{"compound": "Ga2In2AsSb3", "space_group": "P1, #1", "system": "Ti at the Ga position (Ti_Ga) (next to 4 Sb), 1 in 8", "method": "PBEsol0", "remark": "doubtful", "total magnetic moment per cell [Bohr magnetons]": 1, "largest atomic spin magnetic moment [Bohr magnetons]": 0.061}